Simulation summary

## AgInSnSe4 [I-4]
r2SCAN and r2SCAN+rVV10 results
static dielectric constant: 10.9

## Ba3MgSi2 [Ibam], absolute temperature 300 K
r2SCAN results
lattice thermal conductivity: 1.5 W/(m K)
isotopically pure lattice thermal conductivity: 1.5 W/(m K)
lattice thermal conductivity in 100 nm grains: 1.1 W/(m K)
lattice thermal diffusivity: 1.3 mm²/s
isochoric heat capacity: 1.14 MJ/(m³ K)
heat capacity weighted anharmonic linewidth percent of frequency: 2.2